| compound | space group | functional | calculated lowest direct bandgap [eV] | calculated E_gap with SO coupling [eV] |
|---|---|---|---|---|
| KNaZrSe3 | C2/c | HSE | 2.43 | 2.19 |
| KLiInI3 | P21/m | r2SCAN+rVV10 | 3.05 | 2.94 |